Simulation summary

Formula	Case	Theory	Remark	Result
diffusion of the Si vacancy along the (211) twin boundary in C11b MoSi2	-	RPBE	not checked against measurements	barrier height for diffusive migration along [1-20] 0.79 eV; barrier height for diffusive migration along [21-5] 0.79 eV; excess migration barrier over bulk for the easiest direction 0.26 eV; migration barrier in the easiest direction minus the bulk's, plus the segregation energy -0.91 eV
Al(CH₃)* on Al/Sc-terminated Al₃Sc(111)	-	optB88-vdW//rev-vdW-DF2	the same calculation in rev-vdW-DF2 missed its lab check	formation energy relative to Al(s), CH₄(g) and H₂(g) -0.04 eV
reaction Ru(CH3C(CH)C(CH2)CH3)* → Ru* + CH3C(CH)C(CH2)CH3* on Ru/Si-terminated CsCl-type RuSi(110)	-	rev-vdW-DF2	this method missed its lab check; a much lower path may exist; an earlier saddle may be higher; only an estimate, as no saddle converged	activation energy (E_a) relative to the adsorbed reactant state 1.76 eV
amorphous Ga-Zn-O with Ga:Zn = 5:1	O atom (bonded to 3 Ga; 2.73 Å from the defect) at interstitial H (charge -1; as H on metal; nearest metals Ga at 1.6 Å, Ga at 2.1 Å, Ga at 3.0 Å, Ga at 3.1 Å and Zn at 3.3 Å)	r²SCAN	not checked against measurements; a learned potential made the glass; usually not the lowest form at this charge; includes a lasting rearrangement of the glass; without the cell's charged background, about 0.2 eV higher per unit of positive charge; with the core hole its sign may differ	O 1s binding energy shift in the initial-state approximation, relative to the O mean in the pristine film 0.49 eV; initial-state O 1s core-level shift (CLS) from the same atom's binding energy in the pristine structure 0.02 eV
reaction TiCpCl3* + H* → TiCpCl2* + HCl* on Si-terminated C54-TiSi2(111)	-	r²SCAN+rVV10//rev-vdW-DF2	the same calculation in rev-vdW-DF2 missed its lab check; only an estimate, as no saddle converged	activation energy E_a (reference: reactants adsorbed separately) 0.99 eV
hydroxylated monoclinic HfO₂(-111) surface (2.3 terminal OH/nm², 2.3 bridging OH/nm²)	Hf atom (in C2H6HfO2; bonded to 2 O, and to 3 O of the surface) of the adsorbed product of the step O-H* + O-Hf(OMe)3* → (O)2Hf(OMe)2* + MeOH (earlier: Hf(OMe)4 monomer binds at O-H and loses OMe as MeOH), areal coverage of 0.76 per square nanometer	r²SCAN ΔSCF on r²SCAN+rVV10 geometries	its lab check passed, but had no case like this; the product may have lower forms; less sure for a transition metal in a compound	ΔE_B(Hf 4f7/2) relative to the substrate line -0.24 eV; Hf 4f7/2 XPS shift due to initial-state effects, measured from the substrate's own peak -0.53 eV; Hf 4f7/2 core-level shift from the substrate line (final-state part only) 0.29 eV
antipolar orthorhombic (Pbca) Hf0.5Zr0.5O2 with Mn on 9.38% of the cation sites and compensating vacancies on 4.69% of the O sites	stress-free, one quasi-random Zr15Hf14Mn3O61 cell	HSE06 on r²SCAN+rVV10 geometries	not checked against measurements	energy difference from the polar Pca2_1 phase, E − E(Pca2_1) -10.1 meV per formula unit
one In atom on free-standing monolayer 1H-MoS2 with a 21.8° tilt boundary of pentagons and heptagons, with Mo-Mo bonds	where it lands, in a periodic sheet of 120 atoms	HSE06+rVV10 on r²SCAN+rVV10 geometries	the cell has a second, opposite boundary	E_HOMO − E_vac (atom side) -5.69 eV; E_LUMO − E_vac (atom side) -5.25 eV
SnF₄(001)	reaction Sn* + 4 F* + 3 Hhfac(g) → Sn vacancy + SnF(hfac)3(g) + 3 HF(g) at a top Sn atom (originally bonded to 6 F), surface area of 1.65 nm² per cell	r²SCAN+rVV10	this method missed its lab check on which materials etch	overall reaction energy per removed atom 4.02 eV
interstitial hydrogen in amorphous indium gallium oxide (In:Ga = 3:1)	charge state +1, H forms a hydroxyl on an O with one Ga (1.97 Å) and two In neighbours (2.13, 2.60 Å), nearest other O 1.94 Å from H	r²SCAN	a learned potential made the glass; this method's wavenumbers just missed their lab check	O-H stretching frequency in the harmonic approximation 3317 cm^-1; d(O–H) 0.988 Å; Q_B(H) 0.62 e
reaction MoH2(cyclo[CCHCHCHCH])(Cp)* → MoH2(Cp)* + cyclo[CCHCHCHCH]* on Mo(321)	-	rev-vdW-DF2	this method puts whole depositions too far uphill	reaction energy for separately adsorbed reactants and products -0.49 eV
the reaction RhH(PF3)2* → RhH(PF3)* + PF3* on Si-terminated MnP-type RhSi(011) (axes b < a < c)	-	optB88-vdW//rev-vdW-DF2	this method puts whole depositions too far uphill	reaction energy for separately adsorbed reactants and products 0.28 eV
amorphous phase of In-Ga-Zn-O with 1:3:2 cation stoichiometry	Ga atom (with a share of the trapped electrons; neighbours O at 1.82, 1.86 and 1.90 Å; nearest metal In at 2.60 Å; 3.54 Å from the defect) at an O vacancy holding one H (charge -1; as H on metal; the missing O was bonded to 1 In, 1 Ga and 1 Zn; nearest metals Zn at 1.8 Å, In at 2.3 Å, Ga at 2.8 Å, Zn at 3.2 Å and Ga at 3.5 Å)	HSE06 ΔSCF on r²SCAN geometries	not checked against measurements; a learned potential made the glass; metals trap two of the electrons, and in HSE06 such forms are almost never as stable as charge +1; includes a lasting rearrangement of the glass; without the cell's charged background, about 0.2 eV higher per unit of positive charge	ΔBE(Ga 2p) relative to the Ga mean in the defect-free film -0.43 eV
reaction Ni(CH2CHCH)(Cp)* → Ni(Cp)* + CH2CHCH* on Ni-terminated δ-Ni2Si(100) (axes b < a < c)	-	harmonic transition-state theory on r²SCAN+rVV10//rev-vdW-DF2	the same calculation in rev-vdW-DF2 missed its lab check on barriers	log10(k_1/s⁻¹), forward step, T = 200 °C 9.2; log10(k_1/s⁻¹), forward step, T = 300 °C 9.9; log10(k_1/s⁻¹), forward step, T = 400 °C 10.4; lg(k_rev/s⁻¹) at 300 °C, site-normalised, unit coverages 10.4
gaseous InMe2(OH2)	name: aquadimethylindium	CCSD(T)//ωB97X-D3(BJ)	not checked against measurements	VIE 6.40 eV; adiabatic IP 5.16 eV; vertical electron affinity 0.61 eV; EA (adiabatic, anion made up of loosely associated fragments) 1.41 eV; vertical detachment energy (VDE) of the anion as a loosely bound fragment complex 1.94 eV
tin-alloyed rutile TiO₂ containing 1 Sn in place of Ti per 8 formula units	(001)-oriented film under 0% biaxial strain, space group C2/m	r²SCAN+rVV10	not checked against measurements	normalised weight w_O at the valence band edge 0.98; normalised weight w_Ti at the conduction band edge 0.93; normalised weight w_O at the conduction band edge 0.06
clean GaP(001)-(2×4) with surface heterodimers	reaction As2(g) → As2* (adsorption of a growth species), A = 2.36 nm² per surface cell	ωB97M-V//r²SCAN+rVV10	not checked against measurements; a bond of the slab itself opens	ΔE_ads (negative when energetically favorable) -3.77 eV
gaseous SiHFClI	name: chlorofluoroiodosilane	ωB97M-V without VV10//ωB97X-D3(BJ)	-	molecular dipole moment 0.99 D
CH₃ on MeCp-covered Ir(111) (MeCp coverage 1.9 nm⁻²)	in-plane cell area 1.61 nm²	rev-vdW-DF2	this method missed its lab check on clean surfaces; the clean surface's cell may differ in width	weakening of adsorption relative to the clean surface (positive if weaker) 0.01 eV
gaseous MoOS⁻	quartet, anion of: oxosulfidomolybdenum	PBE0-D3(BJ)//ωB97X-D3(BJ)	the doublet is spin-contaminated, so the true gap may differ much	electronic energy difference E(doublet) − E(quartet) 0.53 eV
amorphous InGaZnO4	In atom (bonded to 5 O and 1 H; to 6 O without the defect; 1.95 Å from the defect) at an O vacancy holding one H (charge +1; as H on metal; the missing O was bonded to 3 In and 1 Ga; nearest metals In at 1.9 Å, In at 2.1 Å, Ga at 2.4 Å, In at 2.4 Å and Ga at 3.3 Å)	HSE06 on r²SCAN geometries	such values missed their lab check, which had only other elements; a learned potential made the glass; includes a lasting rearrangement of the glass	¹¹⁵In nuclear quadrupole coupling constant (C_Q) 238 MHz
[Bi(C₂H₈NO)(OH)(H₂O)₅]3+ in water	distorted pentagonal bipyramidal, singlet, ligand bound by 1 alcohol OH, protonated at amine N and coordinated alcohol O; ligand, in any protonation state: ethanolamine	B3LYP-D4/C-PCM with no outer waters	-	largest harmonic vibrational wave number ν̃ 3842 cm^-1
(0001) plane of graphite	one impact of a neutral 66 eV Ar atom, incident along the normal, on a line that passes 0.70 Å from C at the top and 0.72 Å from C at the top, slab at 0 K, at the moment of the greatest force on the projectile	r²SCAN+rVV10 on r²SCAN geometries	not checked against measurements; one trajectory, not a mean	P.E. w.r.t. the resting slab and a non-interacting projectile 26.51 eV
wurtzite AlN with Ti on 4.17% of the cation sites and C on 4.17% of the anion sites	stress-free, Al₄₆Ti₂C₂N₄₆ SQS supercell, one configuration, monodomain	r²SCAN	not checked against measurements	piezoelectric constant e33 1.51 C m⁻²; piezoelectric constant e31 -0.56 C m⁻²; piezoelectric constant e15 -0.26 C m⁻²; e31,f -1.00 C m⁻²
Cl + Ni system (two neutral atoms in free space)	lowest-energy state found, with respect to the isolated atoms	scalar-relativistic LDA	not checked against measurements	E_int at R = 1.8 Å -4.434 eV
4H-silicon carbide	complex of Mg replacing Si and H at an interstitial site, 4H polytype, charge 0, spin 1/2, on the quasi-cubic site of Si, about C1 symmetry, nucleus: Si with 4 C at 1.85 to 1.89 Å, 1.85 Å from the atom with the most spin, the higher in isotropic coupling's size of 2 such	HSE06	the isotropic part lacks core polarization	²⁹Si isotropic hyperfine coupling constant 31.2 MHz; anisotropic part b of the silicon-29 hyperfine interaction (where A∥ = a + 2b) -1.38 MHz
gaseous SnF4(CO)⁻	doublet, in loosely held pieces, anion of: carbonyltetrafluorotin	ωB97X-D3(BJ)	-	zero point energy (ZPE) 0.337 eV; lowest harmonic vibrational wavenumber 19 cm^-1; highest ν_harm 2229 cm^-1
amorphous Ga-Zn-O with Ga:Zn = 1:1	Ga atom (bonded to 4 O; 3.78 Å from the defect) at an O vacancy (charge +2; the missing O was bonded to 2 Ga and 1 Zn; nearest metals Zn at 2.7 Å, Ga at 2.7 Å, Ga at 3.1 Å, Zn at 3.7 Å and Ga at 3.8 Å)	LAK on r²SCAN geometries	such values missed their lab check; a learned potential made the glass	C_Q(⁷¹Ga) -13.3 MHz
a free-standing (010) film of 10 cation layers cut from β (C2/m) Ga2O3	indexed on a 12.2 × 3.0 × 5.8 Å cell, with 2 H2O taken up on each face per 69 Å² cell	PBEsol on r²SCAN+rVV10 geometries	not checked against measurements; sensitive to the arrangement of H	magnitude of the vacuum-level step across the film 0.00 eV
polar orthorhombic HfO₂ (space group 29) with a cation-site Ti fraction of 12.5%	(111) film, equibiaxial strain -2%, one SQS realization, cell contents Hf₂₈Ti₄O₆₄	PBEsol	not checked against measurements	cell length a 5.158 Å; cell length b 4.941 Å; c 4.980 Å
Ru (0001), bare	reaction HfCpCl3 → Hf(C5H5)Cl2* + Cl* (HfCpCl3 = trichloro(cyclopentadienyl)hafnium) at a full inhibitor layer of acetylacetone (enol) (bound by Hacac → C5H7O2* + ½ H2; 2.5 per nm²), less one molecule per cell,, surface cell area 1.57 nm², p = 10 Pa	transition-state theory on rev-vdW-DF2//r²SCAN+rVV10	not checked against measurements; an unconfirmed saddle; the inhibitors move aside, over an unknown barrier; with estimated vibrations	Arrhenius activation energy referenced to the adsorbed state at 250 °C 0.34 eV; lg(k/s⁻¹) for the reaction starting from the adsorbed state, 250 °C 9.9; log10 of the backward rate constant (s⁻¹) at 250 °C 4.2; log₁₀ of the forward reaction rate per surface site (s⁻¹) at 250 °C, back reaction ignored 4.0
the gas-phase dissociative ionization e⁻ + MoSF3 → MoF3 + S⁺ + 2 e⁻	-	CCSD(T)//ωB97X-D3(BJ)	not checked against measurements; some of this molecule's thresholds have a large triples correction	minimum energy thermochemically required for the reaction at 0 K 14.11 eV